Formula & Space group & Case & Theory & Remark & Conduction-band effective mass [m_0] \\
\hline
SnBi4S7 & Cm & ε_[100] = -4.5%, uniaxial & GLLB-SC & - & 0.26 \\
CaLiBi & P4/nmm & - & WC & doubtful & 1.65 \\